{"formula": "MgZn2O3(11-20)", "sg": "P3m1", "case": "6.5 Å film", "xc": "GGA-PBE", "mean nearest-neighbour distance [angstrom]": 1.920, "film thickness (nucleus to nucleus) [angstrom]": 4.911, "closest atom–atom distance [angstrom]": 1.863}
{"formula": "CaAl2Si2(11-20)", "sg": "P-3m1", "case": "8.3 Å film", "xc": "GGA-PBEsol", "mean nearest-neighbour distance [angstrom]": 2.564, "film thickness (nucleus to nucleus) [angstrom]": 6.521, "closest atom–atom distance [angstrom]": 2.444}
{"formula": "ordered LiCl0.5Br0.5(110)", "sg": "P4/mmm", "case": "5.3 Å film", "xc": "GGA-PBE", "mean nearest-neighbour distance [angstrom]": 2.513, "film thickness (nucleus to nucleus) [angstrom]": 3.050, "closest atom–atom distance [angstrom]": 2.388}
{"formula": "Co2FeSi(110)", "sg": "Fm-3m", "case": "7.8 Å film", "xc": "GGA-PBEsol", "mean nearest-neighbour distance [angstrom]": 2.363, "film thickness (nucleus to nucleus) [angstrom]": 6.002, "closest atom–atom distance [angstrom]": 2.317}
{"formula": "orthorhombic SiP", "case": "sheet, 1 layer", "xc": "r2SCAN+D3(BJ)", "mean nearest-neighbour distance [angstrom]": 2.257, "thickness between the outermost atoms [angstrom]": 4.670, "length of lattice vector a [angstrom]": 3.510, "unit-cell parameter b [angstrom]": 20.37}
{"formula": "ordered Ta0.5Nb0.5As0.5P0.5(010)", "sg": "Imm2", "case": "6.8 Å film", "xc": "GGA-PBEsol", "mean nearest-neighbour distance [angstrom]": 2.499, "film thickness (nucleus to nucleus) [angstrom]": 5.582, "closest atom–atom distance [angstrom]": 2.454}
{"formula": "HfPtGe2(100)", "sg": "Pmn21", "case": "5.7 Å film", "xc": "GGA-PBEsol", "mean nearest-neighbour distance [angstrom]": 2.591, "film thickness (nucleus to nucleus) [angstrom]": 4.440, "closest atom–atom distance [angstrom]": 2.404}
{"formula": "Ga4AlP5", "case": "(100) film, about 9 Å thick ({310} on the underlying cubic axes), with B for the outermost Ga", "xc": "GGA-PBE", "mean nearest-neighbour distance [angstrom]": 2.189, "thickness between the outermost atoms [angstrom]": 8.320, "distance from a substituted site to the nearest host atom in the film [angstrom]": 1.785}
{"formula": "SnGeSb2Te5(010)", "sg": "Cm", "case": "6.1 Å film", "xc": "GGA-PBEsol", "mean nearest-neighbour distance [angstrom]": 2.776, "film thickness (nucleus to nucleus) [angstrom]": 3.736, "closest atom–atom distance [angstrom]": 2.679}
{"formula": "CuAl4(001)", "sg": "Immm", "case": "7.0 Å film", "xc": "GGA-PBEsol", "mean nearest-neighbour distance [angstrom]": 2.692, "film thickness (nucleus to nucleus) [angstrom]": 5.428, "closest atom–atom distance [angstrom]": 2.659}
{"formula": "pyrite-type SnO2", "sg": "Pa-3", "case": "(001) surface, 5.1 Å film", "xc": "GGA-PBEsol", "mean nearest-neighbour distance [angstrom]": 2.011, "film thickness (nucleus to nucleus) [angstrom]": 4.198, "closest atom–atom distance [angstrom]": 1.973}
{"formula": "NaIn2(10-11)", "sg": "P6/mmm", "case": "8.3 Å film", "xc": "GGA-PBE", "mean nearest-neighbour distance [angstrom]": 3.137, "film thickness (nucleus to nucleus) [angstrom]": 5.930, "closest atom–atom distance [angstrom]": 3.018}
{"formula": "Ca2P(10-11)", "sg": "R-3m", "case": "10.6 Å film", "xc": "GGA-PBEsol", "mean nearest-neighbour distance [angstrom]": 2.754, "film thickness (nucleus to nucleus) [angstrom]": 8.112, "closest atom–atom distance [angstrom]": 2.699}
{"formula": "ordered Sn0.5Ge0.5Se0.5Te0.5", "sg": "Pmc21", "case": "sheet, 1 layer", "xc": "rev-vdW-DF2", "mean nearest-neighbour distance [angstrom]": 2.720, "thickness between the outermost atoms [angstrom]": 2.777, "length of lattice vector a [angstrom]": 4.205, "unit-cell parameter b [angstrom]": 4.656}
{"formula": "In2GaN3", "sg": "P3m1", "case": "(11-20) surface, 6.8 Å film", "xc": "GGA-PBEsol", "mean nearest-neighbour distance [angstrom]": 1.991, "film thickness (nucleus to nucleus) [angstrom]": 5.457, "closest atom–atom distance [angstrom]": 1.853}
{"formula": "Hf3SeS5", "case": "sheet", "xc": "GGA-PBE", "mean nearest-neighbour distance [angstrom]": 2.565, "thickness between the outermost atoms [angstrom]": 3.066, "length of lattice vector a [angstrom]": 6.344, "S–neighbour distance averaged over the 3 closest atoms [angstrom]": 2.551, "Se–neighbour distance averaged over the 3 closest atoms [angstrom]": 2.690}
{"formula": "Hf2Mo2CN(100)", "sg": "Cmmm", "case": "13.9 Å film", "xc": "GGA-PBEsol", "mean nearest-neighbour distance [angstrom]": 2.113, "film thickness (nucleus to nucleus) [angstrom]": 12.99, "closest atom–atom distance [angstrom]": 1.988}
{"formula": "Ta2O5", "sg": "Cmmm", "case": "(110) surface, 3.7 Å film", "xc": "GGA-PBE", "mean nearest-neighbour distance [angstrom]": 1.897, "film thickness (nucleus to nucleus) [angstrom]": 2.338, "closest atom–atom distance [angstrom]": 1.827}
{"formula": "body-centered cubic K(111)", "case": "7.6 Å film", "xc": "GGA-PBE", "mean nearest-neighbour distance [angstrom]": 4.442, "film thickness (nucleus to nucleus) [angstrom]": 5.885, "closest atom–atom distance [angstrom]": 4.414}
{"formula": "TiVO4", "sg": "Cmmm", "case": "(100) surface, 6.4 Å film", "xc": "GGA-PBEsol", "mean nearest-neighbour distance [angstrom]": 1.818, "film thickness (nucleus to nucleus) [angstrom]": 6.046, "closest atom–atom distance [angstrom]": 1.726}
{"formula": "In", "case": "(110) film, about 10 Å thick, with Li for the outermost In", "xc": "GGA-PBEsol", "mean nearest-neighbour distance [angstrom]": 2.788, "thickness between the outermost atoms [angstrom]": 6.567, "distance from a substituted site to the nearest host atom in the film [angstrom]": 2.788}
{"formula": "CdZnCl4", "sg": "C2/m", "case": "sheet, 1 layer", "xc": "PBE+D3(BJ)", "mean nearest-neighbour distance [angstrom]": 2.515, "thickness between the outermost atoms [angstrom]": 2.889, "length of lattice vector a [angstrom]": 3.688, "unit-cell parameter b [angstrom]": 6.446}
{"formula": "RuB2-type OsB2(100)", "case": "5.7 Å film", "xc": "GGA-PBEsol", "mean nearest-neighbour distance [angstrom]": 1.864, "film thickness (nucleus to nucleus) [angstrom]": 4.177, "closest atom–atom distance [angstrom]": 1.703}
{"formula": "Y3In2N5(11-20)", "sg": "R-3m", "case": "6.9 Å film", "xc": "GGA-PBE", "mean nearest-neighbour distance [angstrom]": 2.219, "film thickness (nucleus to nucleus) [angstrom]": 5.157, "closest atom–atom distance [angstrom]": 2.180}